Simulation summary

r2SCAN meta-GGA predicts that rhombohedral Y<sub>5</sub>Ti<sub>3</sub>N<sub>8</sub> (space group #166) has a volume of 12.4 Å^3/atom.
r²SCAN+rVV10 predicts that tetragonal NaZn<sub>2</sub>GaTe<sub>4</sub> (space group #121) has a ρ of 4.96 g cm⁻³, an energy relative to competing phases of 59 meV/atom and a cohesive energy E<sub>c</sub> of 2.75 eV/atom.
r²SCAN+rVV10 gives a (3 1 0)-oriented surface of orthorhombic fluorine (space group #64) a γ<sub>surf</sub> of 0.11 J/m².
the RPA on the spins' coupling (on r²SCAN+U's orbitals) gives NdCrO3 (space group Pnma) a FM stabilisation energy in the random-phase approximation (RPA) of -50 meV per magnetic atom and a superexchange interaction via one bridging anion in the random-phase approximation of -8.3 meV.
r²SCAN+rVV10 predicts that Heusler Co<sub>2</sub>NbAl has an E<sub>form</sub> of -0.46 eV/atom.
r2SCAN meta-GGA predicts that tetragonal Be<sub>2</sub>SiC<sub>2</sub> (space group #115) has an E<sub>form</sub> of -0.05 eV/atom.
diffusion Monte Carlo on cohesion (with LDA's fixed nodes) gives tetragonal MgBeSi<sub>2</sub>Sb<sub>4</sub> (space group #82) an E<sub>coh</sub> (DMC) of 3.13 eV/atom.
G0W0 with spin-orbit coupling gives claudetite (As2O3) (space group P21/c) a theoretical energy gap of 6.01 eV. Experimentally, As2O3 (P21/c) has a band gap of 4.0 eV (monoclinic).
r2SCAN meta-GGA predicts that trigonal Zr<sub>9</sub>O<sub>2</sub>N<sub>4</sub> (space group #165) has an E<sub>form</sub> of -1.83 eV/atom.
HSE06 hybrid DFT gives hexagonal Al<sub>5</sub>O<sub>7</sub>(OH) (space group #186) a theoretical smallest direct gap of 6.95 eV.
r2SCAN meta-GGA predicts that triclinic ZnTaO<sub>3</sub> (space group #2) has a magnetization M of 0.00 Bohr magnetons per atom.
r²SCAN+rVV10 gives a (1 1 0)-oriented surface of monoclinic Hg<sub>3</sub>Bi<sub>4</sub>Sb<sub>2</sub> (space group #12) a work function φ of 4.14 eV.
r2SCAN meta-GGA predicts that tetragonal LiIrSn<sub>4</sub> (space group #140) has a K<sub>0</sub> of 80 GPa.
HSE06 hybrid DFT gives Ca3VN3 (space group Cmcm) a theoretical smallest direct gap of 1.88 eV.
r2SCAN meta-GGA gives rhombohedral Sc<sub>3</sub>RhO<sub>6</sub> (space group #148) a K<sub>0</sub> of 194 GPa.
r2SCAN meta-GGA predicts that a (1 1 -2)-oriented surface of monoclinic FeTa<sub>2</sub>S<sub>6</sub> (space group #8) (no spin) (remark: may be polar) has a γ<sub>surf</sub> of 0.66 J/m².
r2SCAN meta-GGA predicts that the (11-2) surface of Ba3Ca2Si2N6 (space group C2/c) has a γ<sub>surf</sub> of 0.88 J/m².
r2SCAN meta-GGA gives a (0 0 1)-oriented surface of monoclinic Si<sub>2</sub>C<sub>6</sub>H<sub>18</sub>S (space group #15) a γ<sub>surf</sub> of 0.02 J/m².
r2SCAN meta-GGA gives the (5-1-43) surface of V8Co (space group R-3) a γ<sub>surf</sub> of 2.80 J/m².
r2SCAN meta-GGA gives orthorhombic Ti<sub>4</sub>PdCu (space group #65) a magnetization M of 0.00 Bohr magnetons per atom.
r²SCAN+U gives triclinic YMo<sub>16</sub>O<sub>44</sub> (space group #1) a max. atomic moment of 1.34 μB and a saturation magnetization of 0.01 T.
r2SCAN meta-GGA gives Na2Te2O7 (space group Imma) a volume of 12.4 Å^3/atom.
r2SCAN meta-GGA predicts that a (11-20)-oriented surface of rhombohedral barium cyanamide (space group #167) has an ionization potential (IP) of 4.17 eV.
r²SCAN+DMFT at 600 K, paramagnetic gives Ti8ON7 (space group Fm-3m) a mass enhancement m*/m from DFT+DMFT of 1.20, a Sommerfeld constant per formula unit calculated within DMFT of 18.3 mJ/(mol K²), a DMFT local moment μ<sub>loc</sub> (instantaneous) of 1.427 μB, a long-time local moment from DMFT of 0.09 μB and a paramagnetic DMFT band gap of 0.0 eV.